According to r²SCAN+rVV10, a 5-atom Ni cluster on the bare NiAl(110) surface (lowest flat-lying form) has a smallest Ni-Ni separation within the cluster of 2.31 Å, a nearest-neighbor distance to a surface Al atom of 2.27 Å, a total Bader charge of the cluster of -2.12 e, a sum of the Hirshfeld spin moments of the cluster atoms of 3.5 μ_B and an E_adh (vs. isolated cluster at its as-adsorbed geometry, positive if bound) of 10.52 eV. According to RPBE, cluster of 4 Ni atoms on Co(0001) (lowest flat-lying form) has a smallest Ni-Ni separation within the cluster of 2.45 Å, a nearest-neighbor distance to a surface Co atom of 2.36 Å, a total Bader charge of the cluster of -0.19 e, a sum of the Hirshfeld spin moments of the cluster atoms of 3.6 μ_B and an E_adh (vs. isolated cluster at its as-adsorbed geometry, positive if bound) of 7.70 eV. At the r²SCAN+rVV10 level, a 2-atom Ni cluster on bare MgO(100) (lowest flat-lying form) shows a smallest Ni-Ni separation within the cluster of 2.23 Å, a nearest-neighbor distance to a surface O atom of 1.90 Å, a total Bader charge of the cluster of -0.26 e, a sum of the Hirshfeld spin moments of the cluster atoms of 2.0 μ_B and an E_adh (vs. isolated cluster at its as-adsorbed geometry, positive if bound) of 2.68 eV.